DFT results

1. PdPt3Al3Ge (P1): r2SCAN (remark: doubtful: it includes the strain energy of another functional's geometry) enthalpy of mixing ΔH_mix from the R3 end members Pd4Al3Ge and Pt4Al3Ge -12.17 meV/atom